DFT (PBEsol) run on rhombohedral ordered Mg0.5Zn0.5O [#166], -2% uniaxial strain along [0001] finished: lattice constant a = 3.022 Å, lattice constant c = 14.33 Å, density = 5.349 g/cm³, mean distance to the nearest neighbour = 2.105 Å, shortest distance from O to its first shell of neighbours = 2.096 Å, longest distance from O to its first shell of neighbours = 2.133 Å